Calculated properties

PBEsol ΔSCF on r²SCAN+rVV10 geometries run on adsorbate-free Si(100) with buckled Si-Si dimers in a p(2×2) arrangement, surface Si atom (bonded to 3 Si, and to Br of the adsorbate; 0.2 Å below the adsorbate-free surface's top heavy atom) beside reacted TiBr4 (split into Br3Ti (on Si) and Br (on Si)), coverage 0.85 per nm² (remark: its lab check passed, but had no case like this; other products may be lower) finished: EB(Si 2p3/2) (adsorbate-free surface E_vac = 0, calibrated to one experimental line) = 104.85 eV, Si 2p3/2 core-level shift with respect to the substrate line = 0.51 eV
PBEsol ΔSCF on r²SCAN+rVV10 geometries run on α-cristobalite SiO₂ (101) with silanol number αOH = 4.9 nm⁻² (single silanols), Si atom (in a molecule with no bond to the surface; bonded to 2 H and 2 N) of intact adsorbed SiH2(NEt2)2, coverage 0.61 per nm² (remark: its lab check passed, but had no case like this) finished: EB(Si 2p3/2) (adsorbate-free surface E_vac = 0, calibrated to one experimental line) = 106.50 eV, Si 2p3/2 core-level shift with respect to the substrate line = -1.90 eV